First-principles data

We ran SCAN+rVV10 on the (110) surface of Pb2HgO2Cl2 (space group C2/m) (3.7 Å film) and found that its valence band maximum below the vacuum level is 6.04 eV. When InSb$_3$S$_6$ (space group #36) is calculated with rVV10 (remark: without LO-TO splitting), the highest phonon wavenumber at q = 0 (without LO–TO splitting) is 321 1/cm. When a (11-20) slab of Fe$_2$Co$_2$Ni (space group #160) (6.2 Å thick layer) is calculated with PBEsol, the calculated bandgap energy is 0.00 eV. When a (010) slab of Pb$_5$CdS$_6$ (space group #12) (18.5 Å thick layer) is calculated with r2SCAN, the γ$_{surf}$ is 0.43 J m⁻². We ran SG4 on a (11-20) slab of InAl$_4$N$_2$P$_3$ (space group #160) (3.6 Å thick layer) and found that its valence band maximum below the vacuum level is 5.42 eV. When a (110) slab of TiTaFeCo (space group #216) (4.2 Å thick layer) is calculated with r2SCAN (remark: doubtful), the E$_{vac}$ − E$_F$ is 4.27 eV. We ran WC on a (001) slab of rutile-type PdF$_2$ (space group #136) (5.2 Å thick layer) and found that its calculated bandgap energy is 0.00 eV. When LaBi$_2$AlO$_6$ (space group #146) is calculated with r2SCAN, the lattice parameter a is 5.873 Å and the c lattice constant is 14.47 Å.